DFT results

| crystal | space group | system | theory | result |
|---|---|---|---|---|
| BaPdGe2 | Pmmn | - | DFT-r2SCAN | width of the spectral range with hyperbolic behavior 0.65 eV; CIE 1976 a,b chroma 1; CIELAB lightness 70; redness (a*) 0.00; b* color value (+ yellow, − blue) 1; lowest principal plasma energy 1.26 eV |
| NaCuO₂ | C2/m | temperature: 300, grain: 20 | r2SCAN+U | κ_ph ∥ c (300 K, BTE, r2SCAN with Hubbard U) 7.41 W m⁻¹ K⁻¹ |
| hexagonal HoInO₃ | - | - | r2SCAN+rVV10 | maximum acousto-optic figure of merit M_2 for longitudinal waves 0.78 10⁻¹⁵ s³/kg; maximum Brillouin figure of merit n⁷p²/(ρv) 9.0 10⁻⁹ m² s/kg; orientation-averaged dn/dp -1.17 10⁻³ per GPa; largest stress-optical coefficient 3.57 per TPa |
| stannite Cu₂MgSnS₄ | - | - | DFT-HSE06 | HSE06 conduction-band complexity factor 0.9; HSE06 electron effective mass along the lightest direction 0.22 m_0; maximum eigenvalue of the electron effective mass tensor at the HSE06 level 0.24 m_0; smallest HSE06 direct gap between the first and second conduction bands near the band edge 1.5 eV; assured electron complexity factor (HSE06) 0.9; assured conduction-band density of states effective mass at the HSE06 level 0.22 m_0 |
| Sr₃CaTi₄O₁₂ | C2 | - | r2SCAN+rVV10 | enthalpy of formation -3.51 eV/atom |
| SrV₃O₇ | Pmmn | - | r2SCAN+U | modulus of rigidity (G) 23 GPa; modulus of elasticity in tension 61 GPa |
| Cu₂MgSnSe₄ | I-4 | - | r2SCAN+rVV10 | enthalpy of formation -0.60 eV/atom |
| Ta4C3 | R3m | - | DFT-r2SCAN | twice the first moment of the Eliashberg function α²F(ω) in r2SCAN 577 meV²; logarithmic average phonon frequency ω_log in r2SCAN 26.7 meV |